First-principles data

1. orthorhombic Cu1 Ir1 Sc1(101) surface (Imma): DFT (r2SCAN) surface energy σ 1.88 J/m^2
2. cubic Cu3 Ho3 Sb4(411) surface (I4̄3d): DFT (r2SCAN) surface energy σ 1.12 J/m^2
3. tetragonal Be2 Pt1 Ta2(101) surface (P4/mbm): DFT (r2SCAN) surface energy σ 3.20 J/m^2
4. monoclinic Cr1 Mn1 Zr1(001) surface (Pm): DFT (r2SCAN) surface energy σ 1.90 J/m^2
5. L21 Pd₂HfAl(331) surface: DFT (r2SCAN) surface energy σ 1.73 J/m^2
6. ScMnPt2 (Pmmm), (012) surface: DFT (r2SCAN) surface energy σ 1.52 J/m^2
7. tetragonal Ag1 Ga1 Hg2 Se4(103) surface (I4̄): r²SCAN+rVV10 surface energy σ 0.41 J/m^2
8. orthorhombic O3 Rh1 Y1(102) surface (Pnma): r²SCAN+rVV10 surface energy σ 2.27 J/m^2